Computed values

Crystal	Space group	System	Theory	Remark	Theoretical minimum direct energy gap [eV]
C34H30N4S2	P-1	at 2 GPa	HSE06+D3(BJ)	doubtful: the step to a band edge, which was taken from another method's bands, may not hold here	1.026